Calculated properties

* Y2MnSi2 (C2/m, monoclinic): HSE03 density of states within about 0.4 eV of the Fermi level 0.329 states/eV per atom, largest spin moment on one atom 3.696 μB